With ωB97M-V/C-PCM//B3LYP-D4, we obtain for the reaction SiHF2-SiH3 + HF2⁻ (Si-Si cleavage, aqueous, Si cluster model) (3 extra explicit H2O, [etchant] = 1 M, associative pathway) (remark: this method missed its lab check; the change with temperature is unreliable) a log10 of the Eyring rate per bond in s⁻¹ (80 °C, 1 mol/L of etchant) of 1.7.
Calculations on interstitial Na in α-aluminium oxide [No. 167] (in the lowest-energy configuration along its migration path) with PBEsol (remark: not checked against measurements) yield a lowest principal value of the elastic dipole (positive if it expands the crystal) (charge +1, Fermi level at the valence band top) of 8.2 eV, a middle principal value of the elastic dipole (positive if it expands the crystal) (charge +1, Fermi level at the valence band top) of 8.2 eV and a highest principal value of the elastic dipole (positive if it expands the crystal) (charge +1, Fermi level at the valence band top) of 28.1 eV.
Calculations on a Ga atom (bonded to 4 O; 2.72 Å from the defect) at interstitial H (charge -1; as H on metal; nearest metals In at 1.8 Å, Ga at 2.7 Å, Ga at 2.7 Å, Zn at 2.8 Å and Zn at 2.9 Å) in amorphous InGaZnO_x (In/Ga/Zn molar ratio 1/3/2) with r2SCAN (remark: not checked against measurements; a learned potential made the glass; usually not the lowest form at this charge; without the cell's charged background, about 0.2 eV higher per unit of positive charge; with the core hole its sign may differ) yield an initial-state Ga 1s binding-energy shift (relative to its element's mean in the defect-free film) of 0.47 eV and an initial-state Ga 1s binding-energy shift (relative to the same atom without the defect) of 0.01 eV.
With transition-state theory on rev-vdW-DF2//r2SCAN+rVV10, we obtain for the reaction SiCl4(g) → SiCl3* + Cl* (dissociative adsorption) at neighbouring atoms of two dimers in one row (bare Ge and bare Ge) on otherwise hydrogen-covered silicon (001)-(2×1) surface (2.36 nm² slab cell) (remark: r2SCAN+rVV10 missed its lab check on barriers; a barrierless path may exist) a log10 of the rate constant of crossing the barrier in s⁻¹ (from the adsorbed state, 800 °C) of 11.2 and a log10 of the rate constant of crossing the barrier in s⁻¹ (from the adsorbed state, 1000 °C) of 11.3.
Calculations on the exit-channel complex of the gas-phase Ta(CH3)3Cl2 + AlH3 → TaH(CH3)2Cl2 + AlH2(CH3) ligand exchange (in the singlet electronic state) with PBE0-D3(BJ)//ωB97X-D3(BJ) (remark: not checked against measurements) yield an enthalpy at 298 K relative to the separated reactants of -122.8 kJ/mol.
With r2SCAN-D4//ωB97X-D3(BJ), we obtain for the gas-phase ion-pair formation e⁻ + SnCl4(NHMe2) → SnCl4⁻ + HNMe2⁺ + e⁻ (remark: not checked against measurements) a thermochemical threshold energy at 0 K of 6.22 eV.
With optB88-vdW//r2SCAN+rVV10, we obtain for the reaction [C4H9S]* + AlMe2(OiPr) → Me* + [C4H9S]AlMe(OiPr)* (AlMe2(OiPr) = isopropoxodimethylaluminium) at a full inhibitor layer of butanethiol (bound by BuSH → C4H9S* + ½ H2; 5.7 per nm²), less one molecule per cell, on bare (0001) face of ruthenium (lateral cell area: 1.57 nm²) (remark: not checked against measurements; the top may be a constrained point on the way into the layer) a transition-state energy (relative to the separated reactants) of -0.44 eV.
With LAK on r2SCAN geometries, we obtain for ZnO:Al (P6₃mc) with [Al] = 5.9×10²⁰ cm⁻³ (1.39% of Zn sites) (periodic dopants in the neutral charge state, lattice vectors of the r2SCAN-relaxed undoped host, spin-orbit effects omitted) (remark: the same calculation in HSE06 missed its lab check) a Fermi level above the valence band edge of 2.296 eV, a rise of the absorption edge of 0.922 eV, an optical effective mass of the electrons of 0.399 m_e and a unscreened plasma energy of 1.42 eV.